{"compound": "anatase TiO2 co-doped with 1 V on Ti and 1 N on O sites per 8 formula units", "system": "lowest arrangement found, stress-free, space group Cm, the ideal anatase cell's axes a ≤ b", "method": "r2SCAN+rVV10", "remark": "not checked against measurements; includes local shifts around the defects", "mean polar displacement of Ti along a [Å]": 0.000, "mean polar displacement of Ti along b [Å]": 0.002, "mean polar displacement of Ti along c [Å]": 0.007, "ionic polarization from formal charges [μC/cm²]": 9.2}
{"compound": "rutile cell of 8 TiO2 formula units with 2 Ti replaced with Ga and 1 O atom removed", "system": "lowest arrangement found, (001) film at -2% biaxial strain, space group Cm, the ideal rutile cell's axes a ≤ b", "method": "LDA", "remark": "not checked against measurements; functionals disagree on whether it's polar; undoped rutile TiO2 comes out much too soft; includes local shifts around the defects", "mean polar displacement of Ti along a [Å]": 0.061, "mean polar displacement of Ti along b [Å]": 0.061, "mean polar displacement of Ti along c [Å]": 0.067, "ionic polarization from formal charges [μC/cm²]": 12.8}